Relaxed structures from a DFT study of the etch step *TiF2 + HCl(g) → *TiF2-Cl + H (on 1 O) (HCl splitting its H-Cl bond) on fluorinated anatase TiO2(101), with 5.2 terminal F and 5.2 bridging F per nm²

They can include metastable forms, forms that only their symmetry keeps from distorting, and reference structures, such as a clean host or a free molecule. Many lattices were held, and may come from another functional. Learned potentials proposed many of the starting structures, and made any amorphous part.

A slab (1 Cl, 24 F, 1 H, 84 O and 48 Ti atoms), relaxed in r2SCAN+rVV10 with the first 42 atoms held:
158
Lattice="11.3252 0 0 0 10.2475 0 0 0 30" pbc="T T F"
F 3.767 3.546 6.002
F 7.538 3.544 6.002
F 11.314 3.545 6
F 1.879 8.669 6.002
F 5.65 8.667 6.001
F 9.429 8.669 6.001
F 3.764 1.224 7.089
F 7.542 1.224 7.09
F 11.317 1.224 7.089
F 1.877 6.347 7.089
F 5.652 6.347 7.089
F 9.429 6.348 7.089
Ti 3.766 3.128 7.697
Ti 7.542 3.128 7.697
Ti 11.317 3.127 7.695
Ti 1.878 8.25 7.697
Ti 5.652 8.25 7.697
Ti 9.428 8.251 7.696
O 1.878 3.411 7.979
O 5.653 3.412 7.982
O 9.428 3.411 7.98
O 3.765 8.535 7.982
O 7.541 8.535 7.98
O 11.316 8.536 7.98
O 3.765 4.921 8.495
O 7.541 4.921 8.493
O 11.316 4.92 8.493
O 1.878 10.044 8.495
O 5.653 10.044 8.493
O 9.428 10.045 8.494
Ti 3.766 0.142 8.724
Ti 7.541 0.141 8.724
Ti 11.317 0.142 8.724
Ti 1.879 5.265 8.725
Ti 5.654 5.265 8.725
Ti 9.43 5.266 8.725
O 3.767 1.957 9.402
O 7.542 1.957 9.403
O 11.316 1.958 9.403
O 1.879 7.081 9.402
O 5.655 7.081 9.403
O 9.43 7.081 9.403
O 1.878 4.925 10.568
O 5.654 4.925 10.569
O 9.428 4.925 10.568
O 3.767 10.049 10.567
O 7.541 10.049 10.568
O 11.316 10.05 10.567
Ti 3.766 1.676 11.264
Ti 7.541 1.675 11.264
Ti 11.316 1.677 11.264
Ti 1.879 6.8 11.265
Ti 5.655 6.799 11.265
Ti 9.429 6.799 11.265
O 1.879 2.02 11.468
O 5.654 2.019 11.469
O 9.428 2.02 11.469
O 3.767 7.142 11.468
O 7.542 7.142 11.469
O 11.317 7.142 11.469
O 3.766 3.509 12.026
O 7.541 3.508 12.029
O 11.316 3.509 12.026
O 1.879 8.632 12.023
O 5.654 8.632 12.025
O 9.429 8.632 12.024
Ti 1.878 3.854 12.223
Ti 5.654 3.854 12.226
Ti 9.428 3.855 12.223
Ti 3.767 8.978 12.222
Ti 7.542 8.978 12.223
Ti 11.317 8.978 12.221
O 3.765 0.589 12.907
O 7.541 0.587 12.908
O 11.316 0.589 12.907
O 1.88 5.712 12.908
O 5.654 5.712 12.91
O 9.428 5.712 12.91
O 1.877 3.554 14.095
O 5.652 3.555 14.098
O 9.429 3.555 14.098
O 3.767 8.678 14.094
O 7.541 8.677 14.096
O 11.316 8.678 14.093
Ti 3.766 0.287 14.775
Ti 7.539 0.285 14.776
Ti 11.315 0.287 14.774
Ti 1.879 5.41 14.776
Ti 5.654 5.407 14.778
Ti 9.428 5.409 14.778
O 1.878 0.636 14.977
O 5.653 0.633 14.978
O 9.428 0.634 14.978
O 3.767 5.756 14.98
O 7.541 5.757 14.981
O 11.316 5.756 14.98
O 3.766 2.121 15.542
O 7.54 2.121 15.536
O 11.314 2.12 15.544
O 1.879 7.244 15.539
O 5.654 7.244 15.54
O 9.429 7.244 15.54
Ti 1.878 2.459 15.75
Ti 9.426 2.459 15.749
Ti 3.767 7.583 15.749
Ti 11.317 7.582 15.748
Ti 5.653 2.457 15.757
Ti 7.541 7.582 15.752
O 1.879 4.346 16.43
O 5.657 4.345 16.438
O 9.424 4.344 16.436
O 3.763 9.47 16.429
O 7.54 9.47 16.431
O 11.317 9.468 16.427
O 1.88 2.192 17.611
O 5.659 2.187 17.614
O 9.416 2.186 17.612
O 3.768 7.316 17.61
O 7.538 7.315 17.614
O 11.314 7.314 17.609
Ti 1.879 4.036 18.262
Ti 5.652 4.026 18.268
Ti 9.426 4.036 18.27
Ti 3.766 9.16 18.261
Ti 7.535 9.157 18.262
Ti 11.317 9.16 18.259
O 3.765 4.368 18.511
O 7.538 4.354 18.537
O 11.316 4.367 18.51
O 1.878 9.49 18.509
O 5.653 9.495 18.507
O 9.426 9.496 18.502
O 3.763 0.754 19.037
O 7.537 0.755 19.049
O 11.315 0.756 19.019
O 1.878 5.882 19.023
O 5.654 5.876 19.036
O 9.425 5.875 19.033
Ti 1.877 1.038 19.325
Ti 5.651 1.032 19.349
Ti 9.427 1.037 19.309
Ti 3.765 6.16 19.325
Ti 7.536 6.157 19.336
Ti 11.316 6.161 19.321
F 1.878 2.942 19.91
F 5.614 2.928 19.918
F 9.462 2.933 19.908
F 3.767 8.065 19.908
F 7.542 8.068 19.911
F 11.308 8.068 19.905
F 1.857 0.617 21.018
F 5.64 0.563 21.026
F 9.444 0.605 21.015
F 0.004 5.75 21.014
F 3.751 5.742 21.016
F 7.536 5.762 21.031
H 8.388 1.795 22.542
Cl 7.616 2.81 22.659

A slab (1 Cl, 24 F, 1 H, 84 O and 48 Ti atoms), relaxed in r2SCAN+rVV10 with the first 42 atoms held:
158
Lattice="11.3252 0 0 0 10.2475 0 0 0 30" pbc="T T F"
F 3.767 3.546 6.002
F 7.538 3.544 6.002
F 11.314 3.545 6
F 1.879 8.669 6.002
F 5.65 8.667 6.001
F 9.429 8.669 6.001
F 3.764 1.224 7.089
F 7.542 1.224 7.09
F 11.317 1.224 7.089
F 1.877 6.347 7.089
F 5.652 6.347 7.089
F 9.429 6.348 7.089
Ti 3.766 3.128 7.697
Ti 7.542 3.128 7.697
Ti 11.317 3.127 7.695
Ti 1.878 8.25 7.697
Ti 5.652 8.25 7.697
Ti 9.428 8.251 7.696
O 1.878 3.411 7.979
O 5.653 3.412 7.982
O 9.428 3.411 7.98
O 3.765 8.535 7.982
O 7.541 8.535 7.98
O 11.316 8.536 7.98
O 3.765 4.921 8.495
O 7.541 4.921 8.493
O 11.316 4.92 8.493
O 1.878 10.044 8.495
O 5.653 10.044 8.493
O 9.428 10.045 8.494
Ti 3.766 0.142 8.724
Ti 7.541 0.141 8.724
Ti 11.317 0.142 8.724
Ti 1.879 5.265 8.725
Ti 5.654 5.265 8.725
Ti 9.43 5.266 8.725
O 3.767 1.957 9.402
O 7.542 1.957 9.403
O 11.316 1.958 9.403
O 1.879 7.081 9.402
O 5.655 7.081 9.403
O 9.43 7.081 9.403
O 1.879 4.926 10.567
O 5.657 4.928 10.566
O 9.431 4.925 10.57
O 3.767 10.049 10.567
O 7.538 10.046 10.567
O 11.313 10.049 10.567
Ti 3.77 1.677 11.264
Ti 7.54 1.678 11.266
Ti 11.318 1.679 11.264
Ti 1.879 6.798 11.265
Ti 5.651 6.798 11.267
Ti 9.425 6.798 11.266
O 1.879 2.018 11.468
O 5.657 2.019 11.471
O 9.43 2.019 11.47
O 3.763 7.146 11.467
O 7.54 7.145 11.463
O 11.313 7.141 11.47
O 3.767 3.511 12.02
O 7.546 3.508 12.027
O 11.317 3.51 12.021
O 1.875 8.633 12.025
O 5.653 8.633 12.035
O 9.426 8.631 12.024
Ti 1.882 3.852 12.223
Ti 5.655 3.86 12.228
Ti 9.43 3.855 12.223
Ti 3.763 8.982 12.226
Ti 7.539 8.98 12.216
Ti 11.314 8.978 12.215
O 3.767 0.591 12.906
O 7.55 0.579 12.905
O 11.317 0.589 12.908
O 1.872 5.711 12.907
O 5.65 5.72 12.906
O 9.41 5.71 12.915
O 1.88 3.548 14.091
O 5.658 3.569 14.084
O 9.45 3.551 14.101
O 3.752 8.685 14.099
O 7.548 8.671 14.104
O 11.306 8.674 14.092
Ti 3.779 0.293 14.776
Ti 7.54 0.28 14.775
Ti 11.321 0.29 14.773
Ti 1.874 5.408 14.776
Ti 5.642 5.399 14.782
Ti 9.417 5.402 14.784
O 1.881 0.637 14.975
O 5.66 0.624 14.962
O 9.433 0.617 14.991
O 3.755 5.762 14.976
O 7.533 5.759 14.993
O 11.302 5.764 14.968
O 3.773 2.121 15.542
O 7.555 2.128 15.467
O 5.649 7.252 15.526
O 11.31 2.109 15.576
O 1.871 7.241 15.552
O 9.414 7.239 15.563
Ti 9.42 2.448 15.745
Ti 7.524 7.591 15.739
Ti 11.305 7.582 15.727
Ti 1.889 2.453 15.751
Ti 5.671 2.452 15.765
Ti 3.761 7.588 15.752
O 1.832 4.341 16.414
O 9.404 4.324 16.441
O 5.622 4.352 16.431
O 0.01 9.465 16.42
O 3.795 9.484 16.442
O 7.52 9.48 16.457
O 1.923 2.192 17.611
O 5.789 2.186 17.56
O 9.31 2.154 17.629
O 3.801 7.327 17.602
O 7.495 7.323 17.641
O 11.297 7.325 17.608
Ti 5.623 3.915 18.249
Ti 0.029 9.147 18.24
Ti 1.864 4.047 18.25
Ti 9.383 4.045 18.28
Ti 7.5 9.091 18.275
Ti 3.835 9.168 18.267
O 3.737 4.401 18.428
O 11.285 4.353 18.504
O 1.902 9.528 18.481
O 9.42 9.582 18.465
O 7.487 4.307 18.579
O 5.686 9.498 18.577
O 0.044 0.802 18.976
O 1.842 5.88 19.007
O 9.384 5.856 19.006
O 3.804 0.755 19.14
O 5.634 5.863 19.088
Ti 1.982 1.056 19.33
Ti 9.621 1.067 19.268
Ti 3.755 6.143 19.313
Ti 11.289 6.148 19.303
Ti 7.475 6.11 19.388
O 7.498 0.561 19.595
F 5.246 2.838 19.851
F 9.467 2.948 19.913
F 1.9 2.961 19.904
F 3.661 8.026 19.882
F 11.287 8.078 19.887
F 7.607 8.008 19.953
Ti 5.55 0.865 20.056
H 7.79 0.44 20.53
F 1.829 0.635 21.019
F 9.604 0.627 20.997
F 3.7 5.681 20.995
F 11.273 5.757 21.001
F 7.547 5.674 21.071
F 4.984 9.826 21.093
Cl 6.468 1.704 21.97
